DFT results

formula  space group  case  method  frequency ω at which the normalized cumulative κ<sub>L</sub> of 100 nm grains reaches 50% [1/cm]  frequency ω at which the normalized cumulative κ<sub>L</sub> of 100 nm grains reaches 90% [1/cm]
triclinic C<sub>3</sub>Ca<sub>3</sub>Se  P1  absolute temperature 300 K  DFT (r2SCAN)  74  206
Ba3Fe2TiO9  P63mc  at 600 K  r²SCAN+U  64  277
monoclinic calcium platinum oxide Ca<sub>2</sub>Pt<sub>3</sub>O<sub>8</sub>  C2/m  absolute temperature 300 K  DFT (r2SCAN)  90  203
CoCrF6  P-1  at 300 K  r²SCAN+U  100  299